Computed values

glassy Ge38Ga6S33Se23; a learned potential; mass density ρ_m: 3.920 g/cc; number of atoms per unit volume: 39.015 atoms/nm³; ⟨CN⟩: 2.904
amorphous Zr86Ba14 oxide; r²SCAN+rVV10 (remark: a learned potential made the glass); material density: 5.377 g/cc; Young's modulus E: 110.766 GPa; mean number of nearest neighbours around a cation: 6.571; average bond length: 2.242 angstrom; energy of formation ΔE_f: -3.617 eV atom⁻¹